DFT results

Within HSE, a (0001) thin film of Cu2Sn3 (about 13 Å thick, with Sb for the outermost Sn) (remark: doubtful) is found to have a work function φ of 4.7 eV.

Within r²SCAN, ordered Ba0.5Sr0.5PbO2 (Cmmm, #65) is found to have a formation energy from the elements of -2.0 eV atom⁻¹.

Within HSE, a neutral iridium antisite on the lanthanum site in As3GaIr4La2 (P-4m2, #115) (30-atom cell, from the pure elements) (remark: doubtful: it includes the strain energy of another functional's geometry) is found to have a ΔEf of 5.5 eV.

Within GGA-PBEsol, Ba3F3N (010) (P21/m, #11) (10.0 Å film) is found to have an EA of 1.2 eV.